We ran r2SCAN+rVV10 on LiCa2NpSe4 (P2/m, #10) and found that its hole effective mass along the b axis is 0.19 m_e, its [101] hole mass is 2.3 m_e and its [10−1] hole mass is 27 m_e.
We ran r2SCAN+U on Li2FeIn(P2O7)2 (P1, #1) and found that its m_h* (4° from a) is 11 m_e and its hole effective mass at 15° from the normal to the ac plane is 49 m_e.
When NaCaBiO3 (C2/c, #15) is calculated with r2SCAN, the hole mass 3° off [101] is 0.97 m_e, the hole effective mass along the b axis is 1.4 m_e and the hole mass 3° off [10−1] is 5.8 m_e.
When CuMgSi4O10 (P4/ncc) is calculated with r2SCAN, the hole effective mass in the ab plane is 4.2 m_e.
We ran r2SCAN on Ge (P42/mnm) and found that its hole effective mass in the ab plane is 0.59 m_e and its m_h* (∥ c) is 0.41 m_e. In experiments on Ge (Fd-3m), the hole mass is 0.37 m_e (mean value). In experiments on Ge (diamond, Fd-3m), the hole mass is 0.3 m_e (300 K).
When K2Hf3OF12 (R-3m, #166) is calculated with r2SCAN, the hole effective mass in the ab plane is 32 m_e.
When C30H16CuN6O2 (P-1) is calculated with r2SCAN+rVV10, the hole mass 15° off [101] is 0.73 m_e, the hole mass 14° off [1−10] is 6.6 m_e and the hole mass 16° off [110] is 11 m_e.
We ran r2SCAN+rVV10 on CsCdInAs2 (C2/m) and found that its hole effective mass along the b axis is 0.24 m_e, its m_h* (3° from a) is 3.2 m_e and its hole effective mass at 3° from the c* axis is 8.1 m_e.
When RaCoOsO6 (P312, #149) is calculated with r2SCAN+U, the hole effective mass in the ab plane is 8.6 m_e and the m_h* (∥ c) is 10 m_e.
When Li2PuMo2O10 (P-1, #2) is calculated with r2SCAN, the hole effective mass at 13° from the normal to the ac plane is 18 m_e and the hole eff. mass (7° from c) is 40 m_e.
When MnSc2HfS6 (R3, #146) is calculated with r2SCAN, the hole effective mass in the ab plane is 2.7 m_e and the m_h* (∥ c) is 6.2 m_e.
We ran r2SCAN+U on Sr3CoRuO6 (C2/c, #15) and found that its hole effective mass along the b axis is 8.9 m_e and its valence-band hole effective mass at an angle of 2° to the reciprocal axis a* is 10 m_e.